Calculated properties

In experiments on NTa (phase not stated), the work function is 4.3 eV (film, approximate, gate metal). We ran GGA-PBEsol on hexagonal NTa(10-10) surface (#194) (5.0 Å thick layer) and found that its work function is 4.54 eV. We ran GGA-PBE on monoclinic BaPSe3(010) surface (#14) (16.3 Å thick layer) and found that its work function is 4.31 eV. We ran GGA-PBEsol on rhombohedral Co2RhRu2(11-20) surface (#160) (6.5 Å thick layer) and found that its work function is 4.56 eV. We ran r²SCAN on rhombohedral CaGe2MgSi2(11-20) surface (#160) (5.8 Å thick layer) and found that its work function is 3.80 eV. We ran RPBE on tetragonal NiW2(110) surface (#139) (9.0 Å thick layer) and found that its work function is 4.83 eV. When orthorhombic CaGe(001) surface (#63) (3.9 Å thick layer) is calculated with DFT-LDA, the work function is 3.11 eV. We ran GGA-PBEsol on trigonal BaSi2(11-20) surface (10.2 Å thick layer) and found that its work function is 2.87 eV. We ran GGA-PBE on rhombohedral AsB4N2P(11-20) surface (#160) (7.4 Å thick layer) and found that its work function is 4.61 eV. When the (11-20) surface of ScVNO (R3m) (4.5 Å film) is calculated with GGA-PBEsol (remark: doubtful), the work function is 2.93 eV. We ran GGA-PBEsol on trigonal AuCuSn2(10-10) surface (#164) (14.7 Å thick layer) and found that its work function is 4.32 eV. When a (001)-cut slab of Mo2W (thickness ≈ 13 Å, indexed as {110} in the underlying cubic cell) is calculated with GGA-PBEsol, the work function is 4.66 eV. We ran PW91 on tetragonal C2HfZr(110) surface (#123) (11.6 Å thick layer) and found that its work function is 4.15 eV. We ran GGA-PBEsol on trigonal Ag2AlCu(11-20) surface (#156) (4.2 Å thick layer) and found that its work function is 4.50 eV. In the lab, Bi (R-3m) shows a work function of 4.22 eV (relatively uncertain value, photoemission). We ran DFT-LDA on rhombohedral Bi(0001) surface (15.5 Å thick layer) and found that its work function is 4.37 eV. We ran GGA-PBE on substitutional P on the S site (site 1 of 3) in a sheet of Ge2S3Se (doped with 5.56% phosphorus) (remark: doubtful) and found that its work function is 5.87 eV. When rhombohedral AgAl2Cu(11-20) surface (#160) (4.3 Å thick layer) is calculated with GGA-PBEsol, the work function is 4.05 eV.